Simulation summary

Q: What does rMS-RPBEl give for RbFeO₆I(112̄0) (No. 149) (10.1-Å-thick slab) (remark: doubtful: it includes the strain energy of another functional's geometry)?
A: The surface energy σ is 0.57 J m⁻².